[r2SCAN+rVV10] BaLaAlS4 (space group P21/m) (remark: has imaginary modes): minimum phonon frequency (negative if imaginary) = -53 cm-1, phonon cut-off frequency ν_max = 513 cm-1, highest LO phonon frequency at Γ = 513 cm-1
[r2SCAN+U] orthorhombic VP2O7 (space group Fdd2): rms vibrational amplitude of V in the a direction at 298 K = 0.076 Å, RMS atomic displacement (V, b axis, 298 K) = 0.076 Å, rms displacement of V along c at 298 K = 0.109 Å, rms vibrational amplitude of P in the a direction at 298 K = 0.073 Å, RMS atomic displacement (P, b axis, 298 K) = 0.080 Å, rms displacement of P along c at 298 K = 0.092 Å
[HSE06 with spin–orbit coupling] rhombohedral HgIn4As4Se (space group R3m), negative charge carriers (e⁻): Seebeck coefficient (1e+18 cm⁻³ doping, 900 K) = -141 uV/K, Seebeck coefficient (1e+19 cm⁻³ doping, 900 K) = -97 uV/K
[r2SCAN] orthorhombic AlAsO4 (space group Cmmm), 300 K: median mean free path (MFP) of heat-conducting phonons = 70 nm, thermal-conductivity-weighted median phonon group velocity = 5.1 km/s, median τph (heat carriers) = 12 ps
[r2SCAN] monoclinic BiInGa2S6 (space group C2/c): Bi root mean square displacement (1D RMSD) at 0 K = 0.038 Å, In root mean square displacement (1D RMSD) at 0 K = 0.044 Å, Ga root mean square displacement (1D RMSD) at 0 K = 0.044 Å, S root mean square displacement (1D RMSD) at 0 K = 0.056 Å
[r2SCAN] α-MoSi2 (space group I4/mmm), 600 K: 100 × F_cubic/F_harmonic at classical thermal displacements = 16, 100 × τ_4ph⁻¹/τ_total⁻¹ for heat-carrying modes = 15, percentage of lattice thermal conductivity from wave-like tunnelling = 1
[r2SCAN] ZnSnF6 (space group R-3): rms displacement of Zn along c at 298 K = 0.090 Å, square root of the mean-square displacement (MSD) of Zn along an axis normal to c at 298 K = 0.097 Å, rms displacement of Sn along c at 298 K = 0.081 Å, square root of the mean-square displacement (MSD) of Sn along an axis normal to c at 298 K = 0.088 Å, rms displacement of F along c at 298 K = 0.122 Å, square root of the mean-square displacement (MSD) of F along an axis normal to c at 298 K = 0.120 Å
[r2SCAN] monoclinic CoCr2Se3S (space group Cm), 300 K: frequency at 50% cumulative lattice thermal conductivity = 61 cm-1, frequency at 90% cumulative lattice thermal conductivity = 131 cm-1